Computed values

Formula & Symmetry & System & Theory & Remark & Result \\
\hline
Nb$_3$WCo$_2$Si$_4$ & C2 & - & PBEsol & - & density of states within about 0.2 eV of the Fermi level 0.538 states/eV per atom; shear modulus (Hill average) 141.3 GPa; Young's modulus (Hill average) 353.0 GPa; Poisson's ratio (Hill average) 0.249; longitudinal speed of sound in a polycrystal 7.069 km/s; transverse speed of sound in a polycrystal 4.085 km/s \\
Nb3Co2NiSi3 & P3m1 & - & SCAN & - & density of states within about 0.2 eV of the Fermi level 0.339 states/eV per atom \\
WPt$_7$ & Fm$\bar{3}$m & - & r²SCAN & doubtful & density of states within about 0.2 eV of the Fermi level 1.268 states/eV per atom \\
orthorhombic WP$_2$ & - & - & PBEsol & - & density of states within about 0.2 eV of the Fermi level 0.181 states/eV per atom \\
Ta$_2$Ru$_4$CoNi & P4/mmm & uniaxial strain ε = -1% along [001] & mBEEF & - & density of states within about 0.2 eV of the Fermi level 0.897 states/eV per atom; uniaxial stress, positive in tension -1.800 GPa \\
HfSnPtTe$_6$ & P3m1 & - & rev-vdW-DF2 & - & density of states within about 0.2 eV of the Fermi level 0.427 states/eV per atom \\
BaCuGa$_3$ & I4mm & +2.4% (001) biaxial strain, out-of-plane dimension fixed & r²SCAN & - & density of states within about 0.2 eV of the Fermi level 0.411 states/eV per atom; energy relative to the unstrained cell 9.273 meV/atom; mean in-plane stress, positive in tension 2.779 GPa \\
ZrFeCo$_4$ & F$\bar{4}$3m & - & PBEsol & - & density of states within about 0.2 eV of the Fermi level 1.071 states/eV per atom; spin polarisation near the Fermi level -63.08 %; largest spin moment on one atom 2.799 μB \\
Y$_4$HfRh$_5$ & P4/mmm & +1.5% strain along [001], no Poisson relaxation & HLE17 & - & density of states within about 0.2 eV of the Fermi level 0.509 states/eV per atom \\
Ti2Ni7 & Fmmm & - & WC & - & density of states within about 0.2 eV of the Fermi level 1.010 states/eV per atom \\
Mg$_2$Zr$_4$CN & P$\bar{3}$m1 & - & PBEsol & - & density of states within about 0.2 eV of the Fermi level 0.748 states/eV per atom \\
YGa & Cmcm & uniaxial strain ε = +2% along [100] & HSE12s & - & density of states within about 0.2 eV of the Fermi level 0.673 states/eV per atom; mean Fermi velocity 3.250 10⁵ m/s; energy relative to the unstrained cell 2.657 meV/atom; uniaxial stress, positive in tension 1.782 GPa \\
Au5In2Sn2 & P-3m1 & at 2 GPa & PBEsol+D3(BJ) & doubtful & density of states within about 0.2 eV of the Fermi level 0.296 states/eV per atom \\
Ag4NiIn3 & P2/m & - & WC & - & density of states within about 0.2 eV of the Fermi level 0.343 states/eV per atom \\
Ti$_4$N$_5$ & I4/m & - & PBEsol & - & density of states within about 0.2 eV of the Fermi level 0.220 states/eV per atom \\
Mo$_3$PtNi$_2$ & Cmmm & in the unit cell of Fe$_3$PtNi$_2$ & PBEsol & - & density of states within about 0.2 eV of the Fermi level 0.859 states/eV per atom \\
NbWCN & Pm & -1.5% biaxial strain in the (001) plane & LAK & - & density of states within about 0.2 eV of the Fermi level 0.275 states/eV per atom \\
TaNb$_6$ & I4/mmm & - & PBEsol & - & density of states within about 0.2 eV of the Fermi level 1.499 states/eV per atom; shear modulus (Hill average) 32.52 GPa; Young's modulus (Hill average) 92.18 GPa; elastic constant C11 265.3 GPa; elastic constant C12 143.6 GPa; elastic constant C13 146.4 GPa \\
Mg$_5$Hf$_3$ & I4/mmm & - & r²SCAN & - & density of states within about 0.2 eV of the Fermi level 0.883 states/eV per atom \\
CuNi$_2$AuIn$_2$ & Cmmm & - & TPSS & - & density of states within about 0.2 eV of the Fermi level 0.508 states/eV per atom \\
Fe$_9$Ge & C2/m & non-spin-polarized & r²SCAN & doubtful: the cells may differ in a second way, such as a distortion that only some of them made, so their differences needn't come from the stated change & density of states within about 0.2 eV of the Fermi level 1.046 states/eV per atom \\
La$_2$Ni$_4$PdSi$_3$ & P$\bar{4}$m2 & - & r²SCAN & - & density of states within about 0.2 eV of the Fermi level 0.701 states/eV per atom \\
TiNbO$_4$ & I$\bar{4}$m2 & +6.75% shear deformation between [100] and [001] & LDA & - & density of states within about 0.2 eV of the Fermi level 0.704 states/eV per atom; spin polarisation near the Fermi level 43.88 %; largest spin moment on one atom 0.288 μB \\
Ni$_2$AuZn & I4/mmm & - & PBEsol & doubtful: the average over energy may be far from the value at the Fermi level itself, and can even change the other way & density of states within about 0.2 eV of the Fermi level 0.878 states/eV per atom \\
RuNi$_3$Al$_4$ & P4/mmm & - & PBEsol & - & density of states within about 0.2 eV of the Fermi level 0.357 states/eV per atom; shear modulus (Hill average) 97.18 GPa; Young's modulus (Hill average) 248.1 GPa; elastic constant C11 273.4 GPa; elastic constant C12 134.7 GPa; elastic constant C13 145.8 GPa \\
BaPdPO$_6$ & P312 & - & PBEsol & doubtful: the average over energy may be far from the value at the Fermi level itself, and can even change the other way & density of states within about 0.2 eV of the Fermi level 0.565 states/eV per atom \\
Ti2ZnGa3 & Cmmm & -1.5% uniaxial strain along [100] & PBEsol & - & density of states within about 0.2 eV of the Fermi level 0.442 states/eV per atom; energy relative to the unstrained cell 1.849 meV/atom; uniaxial stress, positive in tension -2.587 GPa \\
TaPt$_2$Se$_3$Te$_3$ & Cm & 4 GPa & HSE06+D3(BJ) & - & density of states within about 0.2 eV of the Fermi level 0.395 states/eV per atom \\
Ba$_2$IrCuIn$_4$ & Amm2 & - & SOGGA & - & density of states within about 0.2 eV of the Fermi level 0.550 states/eV per atom \\
ScPt2Cd & Fm-3m & - & WC & - & density of states within about 0.2 eV of the Fermi level 0.481 states/eV per atom; mean Fermi velocity 7.395 10⁵ m/s \\
ZrPtSi & P6$_3$mc & - & HSE06 & - & density of states within about 0.2 eV of the Fermi level 0.174 states/eV per atom \\
Hf3Mo4 & I4/mmm & - & LAK & - & density of states within about 0.2 eV of the Fermi level 1.260 states/eV per atom \\